According to HSE, a (001) thin film of CaLaSi2 (about 13 Å thick (on the ordered crystal's own axes), with Sn for the outermost Si) has a density of states within about 0.2 eV of the Fermi energy of 0.389 states/eV per atom.

At the HISS level, trigonal FrAgSnF6 (P312, trigonal) shows a calculated band gap of 5.68 eV.

At the r²SCAN level, the tetragonal FeCoPt(100) surface (I4mm, tetragonal) (6.7 Å film) shows a magnetic moment of 1.81 μB per atom.

At the PET-OMAD-S+D3(BJ) (machine-learned potential) level, a neutral In_Ga center (next to 1 In and 3 S) in monoclinic In3GaSe2S2 (Pm, monoclinic) (32-atom cell, from the pure elements) shows an energy of formation of 0.10 eV.

According to r²SCAN, the rhombohedral MgTiN2(11-20) surface (R-3m, rhombohedral) (4.5 Å film) has an ionization potential of 3.95 eV.

At the GGA-PBEsol level, a (001) film of Zr3NbBi (about 11 Å thick (on the ordered crystal's own axes), with Sb for the outermost Bi) shows a work function of 4.27 eV.

According to HSE06+D3(BJ), a neutral Pt vacancy in TiPtS3Se (Cm) (36-atom cell, from the pure elements) (remark: doubtful: it includes the strain energy of another functional's geometry) has an energy of formation of 3.42 eV.

According to PBEsol+D3(BJ), monoclinic Mg2Zn8Se2Te5S3 (Pm, monoclinic) has an electron effective mass of 0.12 m_0.